N2 Se1 Zr2 (P6₃/mmc), +0.5% biaxial strain in the (0001) plane
functional: HSE06
computed lowest direct bandgap: 2.443 eV
E(ε) − E(0): 0.787 meV/atom
direction-averaged in-plane stress σip (positive for tension): 1.656 GPa

Li2 Rb2 Se1 Te1 (Imma), +2% uniaxial strain along [001]
functional: DD-r2SCANH+SOC
computed lowest direct bandgap: 3.845 eV

SrV2O6 (C2/m), +2.4% biaxial strain in the (010) plane, other dimensions held
functional: r2SCAN0
computed lowest direct bandgap: 5.352 eV

Be1 Hg1 S2 (P4̄m2), -1.5% uniaxial strain along [001]
functional: PBEsol
computed lowest direct bandgap: 1.093 eV

BaBiBO₄ (barium bismuth oxyborate) (C2/m)
functional: HSE06
computed lowest direct bandgap: 4.631 eV

Rb2K3AgO2Te (Pmm2), +3% biaxial strain in the (100) plane
functional: DD-RSH-CAM
computed lowest direct bandgap: 3.637 eV

Zn2SSe (R3m)
functional: r2SCAN-L
computed lowest direct bandgap: 1.742 eV

BeB2C2 (Pnnm)
functional: PBEsol
computed lowest direct bandgap: 1.571 eV

S3 Se5 (P1), at 2 GPa
functional: HSE06+D3
computed lowest direct bandgap: 2.465 eV

Al5 Bi3 Se3 (Pmm2)
functional: HSEsol
computed lowest direct bandgap: 0.544 eV

PMCA copper zinc tin sulfide, -3.6% biaxial strain in the (001) plane, other dimensions held
functional: HSE06
computed lowest direct bandgap: 1.333 eV
E(ε) − E(0): 28.43 meV/atom
direction-averaged in-plane stress σip (positive for tension): -6.800 GPa

Cl6 N1 S2 Sb1 (Immm), at 1 GPa
functional: HSE06+D3
computed lowest direct bandgap: 2.822 eV